PBEsol gives CuAu-ordered Ga2AsSb (P-4m2) a cell volume per atom of 25.6 A^3/atom.
PBE+D3(BJ) gives In4Te2SeS (No. 156) (0% unlike-species pairs, P3m1 ordering) a cell volume per atom of 31.4 A^3/atom.